First-principles data

Ca2SiS4 [Fddd]
functional: GW (G0W0 from PBEsol)
calculated band gap: 4.2 eV

RuCuGa₂ [P4/mmm], (110) face, thickness t = 4.4 Å
functional: LDA (VWN)
density of states within about 0.2 eV of the Fermi level: 0.621 states/eV per atom

famatinite-type Cu₃AsSe₄, Cl incorporated on the Se sublattice (Cl_Se), substituted fraction x = 1/16
functional: r²SCAN
lattice constant a: 5.546 Å
lattice constant c: 11.16 Å
mean distance from the doped site to its 4 nearest neighbours: 2.552 Å
change in volume per atom: 0.175 %

SrZrPI [R3m]
functional: r2SCAN+rVV10
density of states within about 0.2 eV of the Fermi level: 0.388 states/eV per atom
mean Fermi velocity: 1.584 10⁵ m/s

Si₂C [Cm], N incorporated on the C sublattice (N_C) (site 3 of 4), with 25% nitrogen
functional: vdW-DF3-opt1
density of states within about 0.4 eV of the Fermi level: 0.134 states/eV per atom

WRu₄Al₃ [I4/mmm]
functional: MACE-MPA-0 (machine-learned potential)
bulk modulus: 266 GPa

SrNi2Ga2 [I4/mmm]
functional: SevenNet-0 (machine-learned potential)
lowest optical phonon at the zone centre (negative if imaginary): 40.01 cm⁻¹

Hf₅TiNbN₇ [R3m]
functional: LDA
remark: doubtful: it includes the strain energy of another functional's geometry
formation energy: -2.1 eV/atom

Sn₄GeS₄Se [Cm], Al incorporated on the Sn sublattice (Al_Sn) (site 1 of 4), substituted fraction x = 1/12
functional: LDA
remark: doubtful: it includes the strain energy of another functional's geometry
substitution energy: -0.2 eV

Sr₂AsCl [R-3m], (11-20) face, thickness t = 11.1 Å
functional: r2SCAN+D3(BJ)+SOC
ionization energy: 3.5 eV

Ti₃Mo₂Cu [P4/mmm], neutral vacancy on the Ti sublattice (V_Ti) (next to 8 Mo and 6 Ti), 24-atom supercell, referenced to the pure elements
functional: r²SCAN
formation energy: 4.2 eV

Sb₂Ga₂STe₅ [Cm]
functional: PET-MAD-S 1.6 (machine-learned potential)
remark: doubtful: it includes the strain energy of another functional's geometry
formation energy: -0.2 eV/atom

Zr₂NiSi₃ [Fmmm], neutral Ni-on-Si antisite (Ni_Si) (site 2 of 2), periodic cell with 24 atoms
functional: r²SCAN
density of states within about 0.4 eV of the Fermi level: 0.411 states/eV per atom

NaCNS [Pnma], P incorporated on the S sublattice (P_S), substituted fraction x = 1/8
functional: HSE12s
calculated widest gap near the Fermi level: 2.809 eV
calculated gap between filled and empty levels: 1.502 eV
net spin moment of the cell: 1 μB
largest spin moment on one atom: 0.204 μB

Ca₃Sc₂HfAs₆ [C2/m]
functional: r²SCAN
density of states within about 0.4 eV of the Fermi level: 0.399 states/eV per atom

Mo₂Ir₅Pt [Amm2], Ti incorporated on the Mo sublattice (Ti_Mo) (site 2 of 2), substituted fraction x = 1/8
functional: r²SCAN
density of states within about 0.4 eV of the Fermi level: 0.654 states/eV per atom

purple plague (AuAl2) [Fm-3m], Fe substituting for Al, 1 in 16
functional: r²SCAN
density of states within about 0.4 eV of the Fermi level: 0.324 states/eV per atom
spin polarisation near the Fermi level: -5.77 %
net spin moment of the cell: 2.984 μB
largest spin moment on one atom: 3.325 μB

MgZrNi₂Bi₂ [I-42d]
functional: PBEsol
volume: 20 Å³/atom

PtNi5Al6 [Cmmm], (010) surface, 18.5 Å film
functional: HISS
calculated band gap: 0.0 eV

Ba2LuIrO6 [Fm-3m], neutral O vacancy, 30-atom cell, from the pure elements
functional: PBEsol
formation energy: 4.1 eV

Hf₂MnFeIr₂Al₂ [P-4m2], vanadium incorporated on the Mn sublattice, substituted fraction x = 1/4
functional: PBEsol
remark: doubtful
density of states within about 0.4 eV of the Fermi level: 0.605 states/eV per atom
spin polarisation near the Fermi level: -1.32 %
net spin moment of the cell: 2.534 μB
largest spin moment on one atom: 2.236 μB

ordered LaGa₀.₈Al₀.₂ [P4/mmm], neutral Ga-on-Al antisite (Ga_Al), 40-atom supercell, referenced to the pure elements
functional: r²SCAN
formation energy: -0.5 eV

In3Ga4PAs6 [Cm], Ge substituting for As (site 5 of 6), 8.33% Ge
functional: r²SCAN
lattice constant a: 18.12 Å
lattice constant b: 4.079 Å
lattice constant c: 10.12 Å
change in volume per atom: -0.009 %

Ba₂NiPtGe₆ [Amm2]
functional: r²SCAN
formation energy: -0.6 eV/atom

TiRuO3 [R-3], neutral Ti-on-Ru antisite, 40-atom cell
functional: r2SCAN+D3(BJ)
calculated widest gap near the Fermi level: 0.639 eV
calculated gap between filled and empty levels: 0.000 eV

NaCuBrI [P3m1], (11-20) face, thickness t = 4.3 Å
functional: BEEF-vdW
electron affinity: 3.0 eV

TlMnCl₃ [Pnma], (010) face, thickness t = 5.6 Å
functional: PBEsol
largest spin moment on one atom: 4.214 μB

La2AgSi, (010) film, about 9 Å thick (on the ordered crystal's own axes), with Li for the outermost Ag
functional: AM05
work function: 2.1 eV

ordered Cd₀.₇₅Hg₀.₂₅S [P-43m], Ga incorporated on the Hg sublattice (Ga_Hg), substituted fraction x = 1/4
functional: PBEsol
remark: doubtful
substitution energy: -0.5 eV

SrPtGa₃ [C2/c]
functional: PBEsol
density of states within about 0.4 eV of the Fermi level: 0.342 states/eV per atom

ZnTe [R-3m], atomically thin sheet, 1-layer-thick film
functional: LDA
hole mass (harmonic mean over directions): 0.224 m_e

Mg3BN3 [P4/mmm], (110) surface, 4.4 Å film
functional: LDA
calculated smallest direct gap: 1.351 eV